First-principles data

Crystal	System	Functional	Remark	Result
otherwise H-covered Si(001)-(2×1) with SB steps (nonrebonded)	reaction Ge2H6(g) → Ge2H5* + H* (dissociative adsorption) at two neighbouring atoms of a step's edge (bare Si and bare Si), slab model with a 4.73 nm² lateral cell	RPBE//r2SCAN+rVV10	r2SCAN+rVV10 missed its lab check on barriers; a barrierless path may exist; a spin crossing wasn't calculated	barrier height referenced to the adsorbed state 0.07 eV; apparent barrier referenced to separated reactants 0.41 eV; reverse activation barrier Ea(rev) 2.17 eV; overall activation energy, largest rise from any state to a later one 0.41 eV
amorphous Si2N2O functionalized with NH2 at 1.7/nm², OH at 3.4/nm² and NH at 3.4/nm²	reaction Mo(CO)6 → Mo(CO)5* + CO, 1.18 nm² of surface per supercell	HSE06-D3(BJ)//r2SCAN+rVV10	r2SCAN+rVV10 missed its lab check on barriers; its edge-sharing tetrahedra may be unusually reactive; one patch of a glass that a learned potential made; the slab has a lower form	surface reaction barrier starting from the adsorbed state 1.22 eV; transition-state energy referenced to the reactants at infinite separation 0.52 eV
Si(001)-(2×1), otherwise clean, 1 subsurface Ge atom under the site	reaction Cl* + H* → HCl(g) (recombinative desorption) at the two atoms of one dimer (Si-Cl and Si-H), slab model with a 2.36 nm² lateral cell	r2SCAN+rVV10	this method missed its lab check on barriers; a lower path may exist; no saddle was found	activation energy Ea 2.94 eV; overall barrier height, largest energy difference between any state and a later, higher one, counting desorption 2.94 eV
clean ruthenium (0001) surface	reaction Si(nBu)(OH)3 → C4H11O3Si* + H* (by C-H scission; Si(nBu)(OH)3 = butyltrihydroxysilane), 1.01 nm² of surface per supercell	r2SCAN+rVV10	this method missed its lab check on barriers; crowded by its periodic images	surface reaction barrier starting from the adsorbed state 0.46 eV; transition-state energy referenced to the reactants at infinite separation -1.24 eV